Q: What does PBEsol give for TaLu2YO7 in Cmcm?
A: The average electron effective mass is 1.09 m_e.

Task: estimate the HSE06 result for Zn4SeSPo2 in I-4.
Answer: average electron effective mass 0.08 m_e

Task: estimate the optB86b-vdW result for Al5As4Sb in R3m.
Answer: average electron effective mass 0.33 m_e

Q: What does r2SCAN give for MgGa2SnN4 in I-42m?
A: The average electron effective mass is 0.16 m_e.

Task: estimate the PBEsol result for GaAgMgTe3 in Cm (remark: doubtful: the gap is so narrow that the bands may be inverted).
Answer: average electron effective mass 0.07 m_e

Task: estimate the r2SCAN result for AlPd2Zr2Sb in I-42d (remark: doubtful).
Answer: average electron effective mass 0.62 m_e

Q: What does SCAN give for In2CdSiO6 in R-3?
A: The average electron effective mass is 0.23 m_e.

Q: What does optB88-vdW give for B4PAsSb2 in R3m?
A: The average electron effective mass is 0.32 m_e.

Task: estimate the r2SCAN+D3(BJ)-ATM result for NaSbO2 in C2/c.
Answer: average electron effective mass 0.41 m_e

Task: estimate the LDA result for ZnHgMg2S4 in P3m1.
Answer: average electron effective mass 0.17 m_e

Task: estimate the SCAN+rVV10 result for HgZn4S5 in I-4m2.
Answer: average electron effective mass 0.18 m_e

Q: What does MN15-L give for Ti2BaCaO6 in Amm2 (remark: doubtful)?
A: The average electron effective mass is 0.79 m_e.

Q: What does r2SCAN give for Cd2Li2PAs in R3m?
A: The average electron effective mass is 0.07 m_e.

Q: What does LDA give for MgGeS2 in R-3m (remark: doubtful)?
A: The average electron effective mass is 0.29 m_e.

Task: estimate the r2SCAN result for Bi2BaO6 in P-31m.
Answer: average electron effective mass 0.46 m_e

Q: What does r2SCAN-L give for GeHf2C3 in P3m1 (remark: doubtful)?
A: The average electron effective mass is 0.72 m_e.